Simulation summary

When Au2Sb(0001) (P63/mmc) (17.1 Å film) is calculated with TM, the work function φ is 4.61 eV.